Simulation summary

DFT (r2SCAN) gives Rh2SiSb in Pmn21 an orbital-resolved DOS at EF for Rh 4d (eV⁻¹ per Rh atom) of 0.24, an orbital-resolved DOS at EF for Si 3p (eV⁻¹ per Si atom) of 0.11, an orbital-resolved DOS at EF for Sb 5s (eV⁻¹ per Sb atom) of 0.024 and an orbital-resolved DOS at EF for Sb 5p (eV⁻¹ per Sb atom) of 0.16.

DFT (r2SCAN) gives AuCu3-type lanthanum tristannide a DOS(EF) of 0.71 per eV per atom.

hybrid DFT (HSE06) predicts that spinel CuRh2S4 has a theoretical energy band gap of 0.00 eV. In the lab, it shows a band gap of 0 eV (a metal, no gap).

DFT (r2SCAN) gives Al2 Rh1 Ta1 in No. 123 an intraband plasma frequency of 4.67 eV, a √⟨v_F²⟩ of 6.51 ×10⁵ m/s, a bulk resistivity × electron mean free path of 15.9 ×10⁻¹⁶ Ω m², a lowest free-carrier plasma energy of 4.46 eV, a maximum plasma energy ħω_p of 4.77 eV and a ρλ product along the best axis of 15.3 ×10⁻¹⁶ Ω m².

DFT (r2SCAN) gives ordered Ba0.75Ca0.25S in No. 65 a r2SCAN band gap without spin-orbit coupling of 2.46 eV.

DFT (r2SCAN) predicts that As2 Au2 La1 in No. 139 has an As 4s electron count per atom (filled states) of 1.7, an EF-referenced center of mass of the occupied As 4s partial DOS of -11.19 eV, an As 4p electron count per atom (filled states) of 3.7 and an EF-referenced center of mass of the occupied As 4p partial DOS of -3.75 eV.

DFT (r2SCAN) gives Co1 Ge4 Mn1 in No. 87 an orbital-resolved DOS at EF for Mn 3d (eV⁻¹ per Mn atom) of 0.28, an orbital-resolved DOS at EF for Co 3d (eV⁻¹ per Co atom) of 0.33, an orbital-resolved DOS at EF for Ge 4s (eV⁻¹ per Ge atom) of 0.043 and an orbital-resolved DOS at EF for Ge 4p (eV⁻¹ per Ge atom) of 0.13.

DFT (r2SCAN) predicts that Ti6RhAs2 in P-62m has a C11 of 258 GPa, a C12 of 110 GPa, a C13 of 102 GPa, a C33 of 211 GPa and a C44 of 92.7 GPa.